In1 Sc1 Zn1(100) surface in No. 216; r²SCAN; electron work function 3.93 eV
Co2 Mg4 Pd5 Sb4 in No. 111; r²SCAN; largest local moment 1.75 Bohr magnetons; magnetisation μ0M 0.00 T; absolute spin polarisation at the Fermi level 0.00 %; min(E_non-FM) − EFM -6 meV per magnetic atom
As2 Ni1 Zr2 in No. 194; r²SCAN; net magnetic moment μ 0.00 μ_B/atom
As1 P1 Sr1 Zn2 in No. 62; r²SCAN; enthalpy of formation -0.81 eV/atom